The reaction O-Ti(OEt)3* + H → O-Ti(OEt)2* + EtOH (ligand's removal by a hydrogen atom; following O-H* + Ti(OEt)4 → O-Ti(OEt)3* + EtOH; the grafted Ti is bonded to one O of the surface) on α-cristobalite SiO2(101) with 4.9 single silanols per nm² (1.63 nm² cell) was studied in HSE06-D3(BJ)//r²SCAN+rVV10 with a ωB97M-V cluster correction (remark: not checked against measurements), where its reaction barrier with respect to the adsorbed initial state equals 0.23 eV, its energy of the transition state with respect to the infinitely separated reactants equals 0.30 eV, its reverse activation energy relative to the adsorbed products equals 1.76 eV and its overall barrier E_b (biggest climb from any state to a downstream state, up to and including desorption) equals 0.71 eV.